{"formula": "MgPdGa", "case": "(10-10) film, about 8 Å thick (on the ordered crystal's own axes)", "xc": "GGA-PBEsol", "DOS within ~0.2 eV of EF [states/eV per atom]": 0.407}
{"formula": "Rb5TlCl2Br4", "sg": "Cm", "xc": "PET-OMat-S (machine-learned potential)", "formation energy per atom [eV atom⁻¹]": -1.8}